Crystal  Symmetry  Case  Functional  Remark  Result
pristine p(2×2)-reconstructed Ge(100) with buckled dimers  -  O atom (bonded to H and C) of intact adsorbed EtCOOH, θ = 0.78 nm⁻²  r²SCAN on r²SCAN+rVV10 geometries  less sure, as electrons probably drifted into a level that the hole pulls down  Bader charge of O (with the core hole, counting its charge) -0.75 e; adsorbate's gain of Bader electrons with the core hole (which overstates the charge transfer) 0.41
gaseous GeMe3(Me-amd)  -  name: (N,N'-dimethylacetamidinato)trimethylgermane  binary-encounter-Bethe (BEB) theory on Hartree-Fock orbitals with an ωB97M-V threshold  this method missed its lab check  peak total electron-impact ionization cross section 26.4 Å²
cubic scandium oxide  -  Sc-site Zr, Sc site with O coordination number 6 and average bond distance 2.12 Å, supercell moment 0 μB for charge +1, 1 μB for charge 0  HSE06  one charge is never the lowest (negative U); such energies were too low in their lab check  vertical photoionization energy (electron release from charge 0) 1.82 eV; vertical emission energy if radiative (hole capture at charge 0) 3.89 eV
gas-phase reaction between SiHCl3 and atomic O yielding SiCl3 and OH by abstraction  -  -  transition-state theory with Eckart tunneling on ωB97M-V//ωB97X-D3(BJ)  -  log10 of the rate constant in cm³ molecule⁻¹ s⁻¹ (100 °C, high-pressure limit) -12.9; log10 of the rate constant in cm³ molecule⁻¹ s⁻¹ (200 °C, high-pressure limit) -12.6; log10 of the rate constant in cm³ molecule⁻¹ s⁻¹ (300 °C, high-pressure limit) -12.5; log10 of the rate constant in cm³ molecule⁻¹ s⁻¹ (400 °C, high-pressure limit) -12.3
titanium-doped tetragonal-phase Hf0.25Zr0.75O2 (P42/nmc), doping level 6.25% of cation sites  -  fully relaxed Zr23Hf7Ti2O64 supercell, one special quasi-random structure  PBEsol  not checked against measurements  calculated band gap (counting any defect levels) 3.4 eV
third intermediate in the aqueous cleavage of the Ge-O bond of Ge(OH)3-OSiH3 (a cluster model of SiGe's oxide) by water  -  2 further explicit waters, in pure water, associative path; at this point: adduct  B3LYP-D4/C-PCM  -  Ge-O distance (bond to the leaving group) 2.148 Å
a-In–Ga–Zn–O with cation ratio In:Ga:Zn = 5:1:6  -  O atom (neighbours Ga at 1.89 Å (which has 4 O), Zn at 2.01 Å (4 O), Zn at 2.15 Å (3 O), In at 2.21 Å (6 O); 2.66 Å from the defect) at interstitial H (charge -1; as H on metal; nearest metals Zn at 1.6 Å, Zn at 1.7 Å, In at 3.1 Å, In at 3.4 Å and Zn at 3.4 Å)  r²SCAN ΔSCF  not checked against measurements; a learned potential made the glass; usually not the lowest form at this charge; includes a lasting rearrangement of the glass; without the cell's charged background, about 0.2 eV higher per unit of positive charge  core-level O 1s binding-energy shift (relative to its element's mean in the defect-free film) 0.57 eV
wurtzite-structure Al0.75Sc0.25N containing 8.33 at.% zinc and 8.33 at.% hafnium relative to total cations  -  stress-free, single Al28Sc12Hf4Zn4N48 special quasirandom structure, collective polarization reversal through the hexagonal-BN-like intermediate  r2SCAN  the same calculation in r2SCAN+rVV10 missed its lab check; real films switch at far lower fields  intrinsic coercive field from the path's steepest slope (forward) 12.7 MV/cm; intrinsic coercive field from the path's steepest slope (backward) 12.0 MV/cm
aqueous conversion of [Sn(C6H4O2)(OH)3(H2O)]⁻ (octahedral, singlet, ligand bound by 2 phenolic O) to [Sn(C6H4O2)(OH)3]⁻ (trigonal bipyramidal, singlet, ligand bound by 2 phenolic O)  -  balanced by liquid water; ligand, in any protonation state: catecholate  PBE0-D3(BJ)/SMD//B3LYP-D4 with no outer waters  not checked against measurements  standard Gibbs energy change at 25 °C -1.2 kJ/mol
adsorbed CH3O on Ru(10-15) bearing 0.6 preadsorbed 4-isopropyltoluene (p-cymene) molecules per nm²  -  1.69 nm² cell, cymene: p-cymene  rev-vdW-DF2  this method missed its lab check on clean surfaces; the search may have missed a lower arrangement of the layer  formation energy (against CH4(g), H2O(g) and H2(g)) -0.06 eV
amorphous HfO2 surface with OH at an areal density of 6.7 nm⁻²  -  O atom (in a molecule with no bond to the surface; bonded to C; one of 6 alike) of intact adsorbed Mo(CO)6, θ = 0.84 nm⁻²  HSE06 ΔSCF on r²SCAN+rVV10 geometries  its lab check passed, but had no case like this; one small patch, and a learned potential made the glass  core-level O 1s binding energy (from the vacuum level of the adsorbate-free surface, calibrated to one measured line) 538.80 eV; core-level O 1s binding-energy shift (relative to the substrate's own line) 4.45 eV
an extra S atom in amorphous Ta2N  -  in one cell, at the highest saddle of the easiest endless path, with nearby atoms Ta 2.25, Ta 2.34, Ta 2.38, Ta 2.44, Ta 2.53, Ta 2.78 Å away  r2SCAN  a learned potential made the glass; no mode is imaginary here, as the unstable one also moves the host  vibrational frequency of S in the fixed host (lowest of three modes) 185 cm⁻¹; vibrational frequency of S in the fixed host (middle of three modes) 444 cm⁻¹; vibrational frequency of S in the fixed host (highest of three modes) 515 cm⁻¹
hydroxylated α-cristobalite SiO2(101) with 4.9 single silanols per nm²  -  reaction O-Sb(OEt)2* + H2O → O-Sb(OH)(OEt)* + EtOH (co-reactant's ligand exchange; following O-H* + Sb(OEt)3 → O-Sb(OEt)2* + EtOH; the grafted Sb is bonded to one O of the surface), 1.63 nm² supercell  RPBE//r²SCAN+rVV10  r2SCAN+rVV10 missed its lab check on barriers  activation barrier (from the adsorbed state) 0.84 eV; transition-state energy (relative to the separated reactants) 0.51 eV; reverse barrier (from the adsorbed products) 0.03 eV; overall barrier (largest rise from any state to a later one, desorption included) 0.84 eV
cubic Mg3CdTe4  P-43m, no. 215  Cd-site Cr, chemically ordered alloy  DD-RSH-CAM  a charge may not be stable; this method missed its lab check  highest stable charge 1 e
β-silicon nitride  -  complex formed by N-site C and Si-site B, N site with Si coordination number 3 and average bond distance 1.73 Å, supercell moment 0 μB for charge 0, 1 μB for charge -1  HSE06  -  transition level above valence band (0/-1) 1.68 eV; transition level below conduction band (0/-1) 4.09 eV
gaseous ZnMe2(py)  -  name: dimethyl(pyridine)zinc  G0W0@ωB97X-D3(BJ)//ωB97X-D3(BJ)  not checked against measurements  binding energy of occupied level 20 (counted from the highest, with levels of like energy grouped) 20.8 eV; binding energy of occupied level 21 (counted from the highest, with levels of like energy grouped) 21.1 eV; binding energy of occupied level 22 (counted from the highest, with levels of like energy grouped) 24.8 eV; binding energy of occupied level 23 (counted from the highest, with levels of like energy grouped) 25.8 eV; binding energy of occupied level 24 (counted from the highest, with levels of like energy grouped) 29.7 eV
4H-silicon carbide  -  complex formed by Si-site Ti and a Si-on-C antisite, 4H polytype, charge +3, spin 1/2, on the quasi-cubic site of C and the quasi-cubic site of Si, about Cs symmetry, nucleus: C with 4 Si at 1.88 to 1.91 Å, 3.21 Å from the atom with the most spin, mean of 2 alike  HSE06  the ground state is unsure  principal ¹³C hyperfine value (smallest in size) 27.9 MHz; principal ¹³C hyperfine value (middle in size) 28.3 MHz; principal ¹³C hyperfine value (largest in size) 44.2 MHz; core-polarization part of the isotropic ¹³C hyperfine coupling -5.16 MHz
freestanding (0001)-oriented film of wurtzite AlN (P63mc, 6 cation layers thick)  -  2×2 cell, with 1 × (Cl⁻ added on the positive face and H⁺ added on the negative face) per 33 Å² cell, faces named by its polarization as cut  r²SCAN+rVV10  not checked against measurements; the film left that phase as it relaxed, and what it became depends on the search; sensitive to the arrangement of H  vacuum level at the polarization's positive face minus that at its negative face 3.99 eV
MoOF4* dissociation to MoF4* + O* on F/Mo(110) with 10.7 F atoms/nm²  -  supercell area of 1.12 nm²  rev-vdW-DF2  this method missed its lab check on clean surfaces' barriers; the layer has a lower arrangement that the search missed; the layer rearranges into a higher form than its reference, and a lower one may exist; the barrier may be far too high, as the top wasn't joined to the reactant; no saddle, as the path falls straight to the products  energy of the proposed path's top relative to the gas-phase reactant -1.98 eV
gaseous SnBr3  -  name: tin tribromide  binary-encounter-Bethe (BEB) theory on Hartree-Fock orbitals with an ωB97M-V threshold  this method missed its lab check  peak total electron-impact ionization cross section 15.2 Å²
zinc-blende SiGe  -  Si-site Mn, an ordered alloy, charge +1, spin 1, about Td symmetry, nucleus: Si with 4 Ge at 2.40 Å, 7.86 Å from the atom with the most spin, mean of 12 alike  PBEsol on HSE06 geometries  may be spin-contaminated  net spin on the atom (in its Voronoi cell) -0.009 electrons
tetragonal perovskite barium titanate  -  Ti-site Pd  r2SCAN  the perfect host is probably unstable at 0 K; the spin is unsure; a lower state may be missing  unpaired electrons (charge -3) 1; local moment on the Pd atom (charge -3, in its PAW sphere) 0.77 μB
h-boron nitride  -  complex formed by B-site Be and B-site Al, at the measured lattice, charge 0, spin 1/2, about C1 symmetry, nucleus: Be with 3 N at 1.54 to 1.59 Å, part of the defect, 1.59 Å from the atom with the most spin  HSE06  -  net p spin on the atom (in its PAW sphere) 0.002 electrons
a-In–Ga–Zn–O with cation ratio In:Ga:Zn = 4:1:1  -  In atom (bonded to 5 O; 3.64 Å from the defect) at an O vacancy (charge 0; the missing O was bonded to 4 In; nearest metals In at 1.8 Å, In at 2.0 Å, In at 2.4 Å, In at 2.7 Å and In at 3.6 Å)  HSE06 on r²SCAN geometries  such values missed their lab check, which had only other elements; a learned potential made the glass; it may ionize in a larger cell  quadrupole coupling C_Q of ¹¹⁵In 199 MHz